DFT results

Calculations on an isolated tungsten adatom on the (100) surface of copper subjected to 3% tensile biaxial strain with transition-state theory on r2SCAN+rVV10 (remark: not checked against measurements; the adatom is metastable, as it's lower once it enters or rearranges the surface; functionals disagree on its spin) yield a hopping rate per path in the easiest direction at 25 °C of 0.89 s⁻¹, a hopping rate per path in the easiest direction at 100 °C of 280 s⁻¹, a hopping rate per path in the easiest direction at 250 °C of 190000 s⁻¹ and a hopping rate per path in the easiest direction at 400 °C of 7.3e+06 s⁻¹.
With r²SCAN, we obtain for N migration by the interstitial mechanism in Pd2Si [P-62m] (at the highest saddle for diffusion along [001], N next to 1 Si and 2 Pd, host Si displaced off the lattice sites) (remark: rough, from a coarse k-mesh) a relaxation volume of 13.5 Å³.
Calculations on an M-phase (P21/c) HfO2 (001) film with 6 layers of metal ions and vacuum on both sides (2 Cl in place of one O, substitution density 1 per 26 Å² on each surface) with r2SCAN+rVV10 (remark: not checked against measurements) yield a ⟨d(Cl–cation)⟩ for surface Cl bound to 1 cation of 2.37 Å, an average Bader charge of surface Cl bonded to 1 cation of -0.63 e, a mean cation–Cl bond length for 2-coordinate Cl at the surface of 2.62 Å, a mean net Bader charge of surface Cl coordinated to 2 metal atoms of -0.66 e, a mean cation–O bond length for 3-coordinate O at the surface of 2.10 Å and a mean net Bader charge of surface O coordinated to 3 metal atoms of -1.27 e.
Calculations on a substitutional nitrogen dopant (NSi) in elemental silicon (Si) (off-centre N configuration, q = -1, n_def = 1 × 10^20 cm^-3, phonon–electron scattering omitted) with r2SCAN + T-matrix and Boltzmann transport (remark: this method missed its lab check on dopants that give free carriers) yield an average inverse phonon lifetime due to defects at 1 THz of 0.39 ns⁻¹, an average inverse phonon lifetime due to defects at 1.5 THz of 2.5 ns⁻¹, an average inverse phonon lifetime due to defects at 2 THz of 13 ns⁻¹, an average inverse phonon lifetime due to defects at 3 THz of 200 ns⁻¹, an average inverse phonon lifetime due to defects at 4 THz of 90 ns⁻¹ and an average inverse phonon lifetime due to defects at 6 THz of 130 ns⁻¹.
Calculations on a stack of h-BN on monolayer WSe2 (the stack's interface 2) with HISS (remark: the same calculation in HSE06 missed its lab check) yield a valence band offset (VBM of monolayer WSe2 less that of h-BN) of 1.81 eV and a conduction band offset (CBM of h-BN less that of monolayer WSe2) of 2.62 eV.
Calculations on the reaction Si2H6* → 2 SiH3* on Ni/Si-terminated NiSi(111) precovered with 2.6 Si per nm² (1.16 nm² cell) with rev-vdW-DF2 (remark: this method missed its lab check on clean surfaces' barriers) yield an intrinsic activation energy of the surface step, from the adsorbed reactant of 0.67 eV, a reverse Ea relative to isolated adsorbed products of 1.65 eV and a TS energy vs. gas-phase reactant of 0.28 eV.
Calculations on SiH4 adsorbed on fluorinated anatase TiO2(001), with 4.7 terminal F per nm² (0.78 intact molecules per nm²) with r2SCAN+rVV10 (remark: the real surface's reconstruction is left out) yield a net QTAIM charge of the adsorbate of 0.02 e and an adsorption-induced change in vacuum level, ΔE_vac of -0.11 eV.
Calculations on the reaction CH2CH* → CH2* + CH* on Si-terminated MnP-type RhSi(011) (axes b < a < c) with harmonic transition-state theory on optB88-vdW//rev-vdW-DF2 (remark: the same calculation in rev-vdW-DF2 missed its lab check on barriers) yield a log₁₀ of the forward rate constant kf (s⁻¹) at 200 °C of -5.6, a log₁₀ of the forward rate constant kf (s⁻¹) at 300 °C of -2.6, a log₁₀ of the forward rate constant kf (s⁻¹) at 400 °C of -0.5 and a log10 of the reverse rate constant in s⁻¹ at 300 °C, per site at unit coverages of 7.1.
With PBEsol, we obtain for cation-deficient wurtzite Al0.67Sc0.33N with 4.17% of cation sites vacant to compensate Si on 12.5% of cation sites (unstressed, one Al24Sc16Si6N48 SQS, uniform polarity inversion across the flat-layer hexagonal state) (remark: not checked against measurements) a polarisation switching barrier of 87.4 meV per formula unit, a reaction energy of polarization switching, E_final − E_initial, without dopant rearrangement of -3.2 meV per formula unit and a ½ΔP on switching, c-axis component of 108.2 μC cm⁻².
With scalar-relativistic LDA, we obtain for a free pair of neutral nitrogen and osmium atoms (state: lowest found, energy reference: free atoms) (remark: not checked against measurements; lacks spin-orbit coupling, which matters here) a potential energy of interaction with the atoms 1.4 Å apart of -5.905 eV and a potential energy of interaction with the atoms 1.5 Å apart of -7.591 eV.
With HSE06 on r2SCAN geometries, we obtain for an In atom (bonded to 6 O; 3.38 Å from the defect) at interstitial H (charge -1; as a hydroxyl; nearest metals In at 2.4 Å, In at 2.5 Å, In at 2.8 Å, In at 2.9 Å and In at 2.9 Å) in a-InGaZnO (In:Ga:Zn = 4:1:1) (remark: such values missed their lab check, which had only other elements; a learned potential made the glass; it may ionize in a larger cell; metals trap two of the electrons, and in HSE06 such forms are almost never as stable as charge +1; includes a lasting rearrangement of the glass; the sign means little, as η is near 1) a ¹¹⁵In NQCC (C_Q) of 156 MHz.
Calculations on (ethylcyclopentadienyl)(pyrrolyl)ruthenium adsorbed on clean TiSi2(001) with the C54 structure (A = 1.57 nm² per cell) with r2SCAN+rVV10 (remark: the adsorbed molecule has a nearly broken bond; the slab has a lower form) yield a difference in cell dipole moment, after minus before adsorption (positive if its positive end points outward) of 0.41 e Å, a Φ(with adsorbate) − Φ(without adsorbate) of -0.50 eV, a ZPE correction to the adsorption energy of -0.01 eV and an adsorption entropy from harmonic vibrational frequencies at 250 °C and 1 bar of -204 J/(mol K).